First-principles data

Q: What does DFT-PBEsol give for α-GeTe [R3m] (+1.6% biaxial strain in the (11-20) plane)?
A: The calculated min. direct gap is 0.607 eV.

Q: What does DFT-PBE give for Ge$_{7}$Si [P3m1, trigonal] ((0001) biaxial strain, ε = -0.5%)?
A: The volume is 23 Å³/atom.

Q: What does HSE06@PBE give for AlGaSb$_{2}$ [R3m, rhombohedral] ((0001) biaxial strain, ε = +1%)?
A: The calculated electronic band gap is 0.6 eV.

Task: estimate the PET-OMAD-S (machine-learned potential) result for AlScYN$_{3}$ [P3m1, trigonal] (-1.2% [1$\bar{1}$00] uniaxial strain).
Answer: volume 11 Å³/atom

Task: estimate the DFT-PBEsol result for PtCrTi$_{2}$ [Fm$\bar{3}$m, cubic] (lattice fixed to that of Ti$_{2}$MoPt).
Answer: mean magnitude of the group velocity on the Fermi surface 2.650 10⁵ m/s, polycrystalline shear modulus in the Voigt-Reuss-Hill approximation 63.52 GPa, Hill-averaged Young's modulus 168.2 GPa, elastic constant C$_{11}$ 288.0 GPa, elastic constant C$_{12}$ 94.71 GPa and elastic constant C$_{44}$ 47.67 GPa

Task: estimate the PET-OMAD-S (machine-learned potential) result for Sn$_{2}$Pb$_{5}$S$_{5}$Se$_{2}$ [R3m, rhombohedral] ((10$\bar{1}$0) biaxial strain, ε = +1.5%).
Answer: volume 26 Å³/atom

Q: What does DFT-PBEsol give for Al$_{6}$WNb [Cmmm, orthorhombic]?
A: The frequency of the lowest Γ-point optical mode (negative values denote imaginary frequencies) is 75.06 cm-1.

Q: What does DFT-PBEsol give for a sheet of NiV2O6 (+0.5% biaxial strain in its plane) (remark: doubtful)?
A: The electron band mass is 3.33 m_0.